DFT results

Q: What does r2SCAN meta-GGA give for SrCaIrGaO6 (Cm)?
A: The unit cell dimension a is 9.487 angstrom, the unit-cell parameter b is 5.477 angstrom, the c-axis length is 5.548 angstrom, the density is 6.884 g cm⁻³, the average nearest-neighbor distance ⟨d_NN⟩ is 2.055 angstrom and the ∠(a, c) of the conventional cell is 125.6 °.

Q: What does DFT (PBEsol) give for Ta2WB6 (R-3m, rhombohedral) (+1% uniaxial strain parallel to [11-20])?
A: The average volume per atom is 9.0 Å³/atom.

Task: estimate the DFT-LDA result for Y3In4Al2 (C2/m).
Answer: average volume per atom 22.2 Å³/atom

Q: What does HISS give for Y2Pt3PdGa2 (P3m1)?
A: The density of electronic states g(E) within roughly 0.2 eV on either side of the Fermi level is 0.391 states/eV per atom.